{"formula": "Ti3TaC4", "sg": "C2/m", "xc": "r²SCAN", "density [g/cm³]": 7.44, "E_compound − E_competing phases [meV per atom]": 2, "cohesive energy per atom [eV per atom]": 7.52, "electronic density of states at the Fermi level N(EF) [per eV per atom]": 0.22}